[r²SCAN] titanium(IV) carbide (No. 225), Ar at a vacancy trap on the Ti sublattice, Ar environment: 5 Ti + 9 C, off-lattice host C: lowest of the three local vibrational mode energies of Ar (host atoms fixed) = 24 meV, Ar LVM energy (middle of 3 modes, fixed host) = 37 meV, highest Ar vibrational frequency ħω in the rigid-lattice approximation = 39 meV